Simulation summary

Crystal  Symmetry  System  Functional  Remark  Isotropic ²³Na hyperfine coupling a [MHz]  Axial ²³Na hyperfine coupling b (A∥ = a + 2b) [MHz]
alpha-quartz SiO<sub>2</sub>  #154  Sn–Na defect pair (Sn<sub>Si</sub>–Na<sub>i</sub>), charge 0, spin 1/2, about C1 symmetry, nucleus: Na with 6 O at 2.19 to 2.42 Å, part of the defect, 2.89 Å from the atom with the most spin  HSE06  the isotropic part lacks core polarization  1.35  0.37
MgO  Fm-3m  Na on Mg's site next to Na on Mg's site, charge -1, spin 1/2, about C2v symmetry, nucleus: Na with 6 O at 2.21 to 2.30 Å, part of the defect, 2.3 Å from the atom with the most spin, mean of 2 alike  PBEsol on HSE06 geometries  HSE06, which gave the structure, may spread the hole too far; the isotropic part lacks core polarization  -5.91  1.83